Calculated properties

PBEsol gives a (110) film of RhPtPd2Ga2 (about 7 Å thick (on the ordered crystal's own axes), with In for the outermost Ga) a work function φ of 4.5 eV.
PBEsol gives the (100) surface plane of InGa2As2Sb (I-4m2) (6.3 Å film) (remark: doubtful) a work function φ of 4.7 eV.